First-principles data

crystal; symmetry; system; functional; remark; result
self-trapped holes (a peroxide at charge +2) in amorphous In-Ga oxide (In:Ga = 3:1); -; on atoms within a few Å of an O site at the top of the valence band, originally bonded to In at 2.05 Å, In at 2.14 Å, In at 2.19 Å, Fermi level at the conduction band minimum, against the perfect film; HSE06 (relaxed in HSE06); "a learned potential made the glass; not checked against measurements, and a related check on crystals missed; one site in one model"; energy of formation for charge state +2 2.12 eV
ZrO2:Ca (Pca2₁, 3.12% cation-site substitution, 1.56% of O sites vacant for charge balance); -; (001) film, equibiaxial strain 0%, one SQS realization (Zr31CaO63), lowest unconstrained path found for polarization switching in 32 f.u.; r²SCAN+rVV10; -; "VTS per cation 34.07 Å³; theoretical band gap (at the transition state) 4.36 eV"
gaseous MoMeCl5⁻; -; doublet, anion of: pentachloro(methyl)molybdenum; ωB97X-D3(BJ); -; maximum Cl–Mo–Cl valence angle 178 deg
a-InGaZnO4 (low density, 5.24 g/cc); -; "Zn atom (bonded to 4 O; 3.15 Å from the defect) at interstitial H (charge +1; as a hydroxyl; nearest metals Ga at 2.3 Å, Zn at 2.6 Å, In at 2.6 Å, Zn at 3.1 Å and Zn at 3.4 Å)"; HSE06 on r²SCAN geometries; "such values missed their lab check; a learned potential made the glass"; ⁶⁷Zn quadrupole coupling constant (C_Q) -21.1 MHz
Si2N2O; Cmc21; O on N's site next to interstitial H, charge +1, spin 1/2, about C1 symmetry, nucleus: O with 2 Si at 1.60 to 1.65 Å, 2.34 Å from the atom with the most spin; r²SCAN on HSE06 geometries; this charge is never the stable one; "quadrupolar coupling constant χ of oxygen-17 -5.23 MHz; N↑ − N↓ in the atom's Voronoi cell 0.033 electrons"
Ga-Zn-O in the amorphous phase (Ga:Zn at. ratio 5:1); -; "O atom (bonded to 3 Ga; 2.83 Å from the defect) at an O vacancy holding one H (charge +1; as H on metal; the missing O was bonded to 3 Ga; nearest metals Ga at 1.7 Å, Ga at 1.8 Å, Ga at 2.2 Å, Ga at 3.5 Å and Ga at 3.5 Å)"; r2SCAN; "such values missed their lab check; a learned potential made the glass"; "C_Q (e²qQ/h) of ¹⁷O 6.24 MHz; η (EFG) 0.17"
amorphous SiO2 surface with a coverage of 4.1 OH/nm²; -; "etch step (*O)2Si(OH)2 + H2O(g) + NH3(g) → (*O)Si(OH)3 + *OH + NH3(g) (H2O breaking the Si-O back bond, with NH3 as the proton's relay; once the site has reacted with 1 H2O), initial coordination shell of the reacting Si: 4 O at 1.61, 1.63, 1.63 and 1.63 Å, scissile bond 1.63 Å, supercell area 1.45 nm²"; rev-vdW-DF2//r²SCAN+rVV10; "not checked against measurements; one patch of a glass that a learned potential made; one site of one small amorphous model; the surface is metastable, as it has a lower form"; "co-adsorption energy of the two reactant molecules (negative if bound) -1.57 eV; overall reaction energy (isolated reactants to isolated products) -0.21 eV; energy of reaction for the most favourable site examined, with reactants and products at infinite separation -0.39 eV; ΔE_rxn from isolated reactants to adsorbed products (before desorption) -0.77 eV; energy required to desorb the volatile reaction product 0.56 eV"
gas-phase ligand-exchange reaction Si(CH3)4 + AlH3 → SiH(CH3)3 + AlH2(CH3); -; -; transition-state theory with Eckart tunneling on PW6B95-D3(BJ)//ωB97X-D3(BJ); not checked against measurements; "log10 k_HPL at 100 °C (k in cm³/molecule/s) -25.2; log10 k_HPL at 200 °C (k in cm³/molecule/s) -22.7; log10 k_HPL at 300 °C (k in cm³/molecule/s) -21.1; log10 k_HPL at 400 °C (k in cm³/molecule/s) -20.0"
clean Ru(0001); -; "reaction HfCp2Cl2 → C10H9Cl2Hf* + H* (by C-H scission; HfCp2Cl2 = dichlorobis(cyclopentadienyl)hafnium) at a full inhibitor layer of butanethiol (bound by BuSH → C4H9S* + ½ H2; 5.7 per nm²), less one molecule per cell,, in-plane cell area 1.57 nm², pressure of the gas 10 Pa"; transition-state theory on optB88-vdW//r²SCAN+rVV10; "not checked against measurements; an unconfirmed saddle; assumes that the H is carried off; with estimated vibrations"; "log10 of the net turnover frequency in s⁻¹ at 150 °C, neglecting competing reactions -10.3; log10 of the net turnover frequency in s⁻¹ at 250 °C, neglecting competing reactions -8.7; log10 of the net turnover frequency in s⁻¹ at 350 °C, neglecting competing reactions -7.5"
monoclinic zirconium(IV) oxide; P21/c, no. 14; substitutional mercury impurity at the zirconium site, total spin moment of 1 μB in the -3 charge state and 0 μB in the -4 charge state; HSE06; "one charge is never the lowest (negative U); it has rearranged away from the named sites; the host also self-traps holes; such energies were too low in their lab check"; classical (Franck-Condon) emission energy for radiative hole capture at charge -4 2.43 eV
4H-SiC; P63mc; P on Si's site next to interstitial H, on the quasi-cubic site of Si, net spin 0 μB at charge +2 and 1 μB at charge +1, in a metastable form at charge +1; HISS; "one charge is never the lowest (negative U); it has rearranged away from the named sites; the pair isn't bound at some charges; one vibration describes it poorly; from an extrapolated curve; such barriers missed their lab check, and real ones can be far lower"; "classical electron trapping barrier from configuration-coordinate potential energy curves, defect charge +2 before capture 0.00 eV; electron capture barrier from Marcus theory (initial charge state +2) 0.01 eV; non-radiative hole-capture barrier by Marcus theory, starting from charge state +1 0.65 eV"
PH2 adsorbed on Al/Ir-terminated IrAl(110); -; -; RPBE//rev-vdW-DF2; the same calculation in rev-vdW-DF2 missed its lab check; formation energy ΔEf with respect to gaseous PH3 and H2 -1.52 eV
W bicrystal (bcc) with C interstitial at its asymmetric Σ27 (1 -4 1)/(-11 -4 5) boundary, 35.4°; -; site ranked 11 of 77 by stability with a machine-learned interatomic potential (1 = most stable), 0.78 solute atoms/nm²; r2SCAN; -; "min. C-W interatomic distance, d_min 2.09 Å; QTAIM (Bader) atomic charge of the C solute -1.66 e; Voronoi volume of the C solute 10.6 Å³"
the gas-phase reaction Mo((CH3)3CN)2(N(CH3)2)2 → Mo((CH3)3CN)2(CH3NCH2) + HN(CH3)2; -; -; r²SCAN+rVV10//PBE0-D3(BJ); "the same calculation in ωB97M-V missed its lab check on main-group barriers; the saddle lies below the separated products"; ΔH‡_298 (single step) 155.1 kJ/mol
Si(111):H with a single H on every topmost Si atom; -; "Cl atom (in ClF, which has no bond to the surface; bonded to F) of reacted ClF3 (split into ClF (with no bond to the surface) and 2 × F (on Si)), areal coverage of 0.87 per square nanometer"; HSE06 ΔSCF on r²SCAN+rVV10 geometries; "other products may be lower; less sure, as electrons probably drifted into a level that the hole pulls down; a charge-transfer final state, so the main line may lie higher"; BE(Cl 2p3/2) relative to E_vac of the surface prior to adsorption (single-line experimental calibration) 204.80 eV
zinc-blende AlAs; F-43m; Nb on Al's site; r2SCAN; -; "Q_Bader(Nb), q = +2 1.49 e; Q_Bader(Nb), q = +1 1.38 e; Q_Bader(Nb), q = 0 1.23 e"